Calculated properties

According to r2SCAN, B2C6La (Amm2) has a net magnetic moment μ of 0.00 μB/atom.

According to r2SCAN, HT-GePtTi (Pnma) has a net magnetic moment μ of 0.00 μB/atom.

According to r2SCAN, AgSbF6 (silver hexafluoroantimonate) (R-3) has a net magnetic moment μ of 0.00 μB/atom.

According to r²SCAN+rVV10, Cl2SiY2 (P-3m1) has a net magnetic moment μ of 0.00 μB/atom.